Calculated properties

1. As at the Σ19 (116)[1-10] STGB in bcc Mo, one segregated atom for every 0.61 nm² of boundary: r2SCAN (remark: not checked against measurements) E_seg^FS (substitutional site in bulk Mo → as-cleaved surface site, negative = bound) -3.20 eV